Computed values

According to r2SCAN+rVV10 with HSE06 band edges, Mo0.5W0.5Te2 on MoS2 has a conduction band offset of Mo₀.₅W₀.₅Te₂ with respect to MoS₂ of 0.470 eV.

At the r2SCAN+rVV10 with HSE06 band edges level, LaOI on InSe shows a conduction band offset of LaOI with respect to InSe of 1.58 eV.

At the r2SCAN+rVV10 with HSE06 band edges level, the WS₂/In2Se3-up vdW heterojunction shows a conduction band offset of WS₂ with respect to In₂Se₃-up of 1.45 eV.

According to r2SCAN+rVV10 with HSE06 band edges, the BiOI/In2Se3-tet vdW heterojunction has a conduction band offset of BiOI with respect to In₂Se₃-tet of -0.785 eV.

According to r2SCAN+rVV10 with HSE06 band edges, TiNBr on MoS2 has a conduction band offset of TiNBr with respect to MoS₂ of -1.21 eV.

According to r2SCAN+rVV10 with HSE06 band edges, LaOI on BiOI has a conduction band offset of LaOI with respect to BiOI of 2.29 eV.

At the r2SCAN+rVV10 with HSE06 band edges level, SnSe2 on GeS shows a conduction band offset of SnSe₂ with respect to GeS of -1.78 eV.

According to r2SCAN+rVV10 with HSE06 band edges, the MgAl₂S₄/HfSeS vdW heterojunction has a conduction band offset of MgAl₂S₄ with respect to HfSeS of 1.82 eV.

According to r2SCAN+rVV10 with HSE06 band edges, PtTe2 on ZrSeS (remark: unreliable, as it has next to no gap) has a conduction band offset of PtTe₂ with respect to ZrSeS of 0.660 eV.

According to r2SCAN+rVV10 with HSE06 band edges, the PbO/PtTeS vdW heterojunction (remark: unreliable, as it has next to no gap) has a conduction band offset of PbO with respect to PtTeS of 2.57 eV.

According to r2SCAN+rVV10 with HSE06 band edges, the LaOBr/PdS₂ vdW heterojunction has a conduction band offset of LaOBr with respect to PdS₂ of 1.60 eV.

According to r2SCAN+rVV10 with HSE06 band edges, the phosphorene/Bi₂Te₂S vdW heterojunction has a conduction band offset of phosphorene with respect to Bi₂Te₂S of 1.09 eV.